Computed values

r²SCAN run on substitutional Ru on the Al site at the Σ5(310)[001] symmetric tilt grain boundary of CsCl-type NiAl, GB solute coverage = 1.29 atoms nm⁻² (remark: not checked against measurements) finished: minimum E_seg with respect to an equivalent bulk NiAl site (negative if bound) = -0.65 eV